Simulation summary

According to r2SCAN+rVV10, the ligand transfer F* + SiFCl3 → Cl* + SiF2Cl2, which hands Cl to a top Zr atom (originally bonded to 6 F) on β-ZrF$_{4}$(100) surface (1.54 nm² supercell) has a Cl-Zr distance at the transition state (a bond that the reaction forms) of 2.62 Å, a Si-F distance at the transition state (a bond that the reaction forms) of 1.79 Å, a Si-Cl distance at the transition state (a bond that the reaction breaks) of 2.39 Å, a F-Zr distance at the transition state (a bond that the reaction breaks) of 2.14 Å and a lower bound on the transition state's imaginary frequency of 73 cm-1.